Simulation summary

Compound & Space group & System & Method & Remark & Axial ⁹¹Zr hyperfine coupling b (A∥ = a + 2b) [MHz] \\
\hline
monoclinic ZrO2 & P21/c & Cl on O's site next to Sc on Zr's site, charge -1, spin 1/2, on the O site with 3 Zr at a mean 2.09 Å, about C1 symmetry, nucleus: Zr with 7 O at 2.03 to 2.30 Å, 4.0 Å from the atom with the most spin & PBEsol on HSE06 geometries & hardly checked against measurements for such a metal; the orbital term is left out, and may be large; the isotropic part lacks core polarization & 1.24 \\
HfZrO4 & Pc & Si on Hf's site next to interstitial O, polar orthorhombic phase, Hf and Zr in alternate (001) planes, charge -1, spin 1/2, about C1 symmetry, nucleus: Zr with 8 O at 2.10 to 2.39 Å, 2.14 Å from the atom with the most spin & HSE06 & this charge is never the stable one; the isotropic part lacks core polarization & -0.44 \\